crystal	space group	system	functional	remark	lowest optical phonon at the zone centre (negative if imaginary) [cm⁻¹]
trigonal Te	P3121	-	r2SCAN meta-GGA	-	82.33
ZrO2	P42/nmc	-2.4% biaxial strain in the (001) plane	rigid-ion Morse (force field)	doubtful	483.5
AgCrS2	R3m	-	PET-OMat-S (machine-learned potential)	-	28.43
sinoite (disilicon dinitride oxide)	-	-	PET-OMat-S (machine-learned potential)	-	176.0
ordered Ta₀.₅Nb₀.₅MoCo₄	P3m1	-	MACE-MPA-0 (machine-learned potential)	-	77.22
YbNi2SiGe	I4mm	-	DFT (PBE)	-	104.6
CaF2-type cobalt disilicide	-	-	DFT (PBE)	-	325.0
β-Si3N4	P63/m	at 8 GPa	non-SCC DFTB (tight binding)	-	120.2
hexagonal chromium disilicide	-	-1.5% biaxial strain in the (0001) plane	DFT (PBE)	-	204.6
ordered Zr₀.₂₅Hf₀.₇₅Si	Pmm2	-	PET-OMat-S (machine-learned potential)	doubtful: it relaxed to a cell whose proportions differ from the given one's by over 8%	-96.82
mercuric telluride	F4̄3m	+2.4% uniaxial strain along [001]	revPBE+D3(BJ)	-	113.2
FeCoNi	I4mm	-	EAM (force field)	-	231.3
Br1 I5 K2 Si1	I4mm	-	MACE-MPA-0 (machine-learned potential)	-	-27.35
rutile ZnF2	P42/mnm	+1.6% biaxial strain in the (001) plane	DFT (PBE)	-	74.55
layered lithium cobaltate	R3̄m	-	vdW-DF-cx	-	278.9
Al3SbAs2	P3m1	+2.25% shear strain between [11-20] and [1-100]	PET-OMat-S (machine-learned potential)	-	51.64
Si7 Sn5	Cm	-	PET-OMat-S (machine-learned potential)	-	27.63
Cs1 H4 K1 O5 S1	Cm	-	MACE-MPA-0 (machine-learned potential)	-	49.09
Sb2Se2Te	-	sheet	PET-OMAD-S (machine-learned potential)	-	45.86
As1 Ga1 In1 N1	P3m1	-	optB88-vdW	-	24.83
Co1 Cu1	Cmmm	-	EAM (force field)	-	121.6
lonsdaleite (C)	P63/mmc	-	rSCAN	-	542.9
Cu2ClI	P3m1	-	PET-MAD-S 1.6 (machine-learned potential)	-	31.51
BAs	-	sheet	PET-OMAD-S+D3(BJ) (machine-learned potential)	-	212.8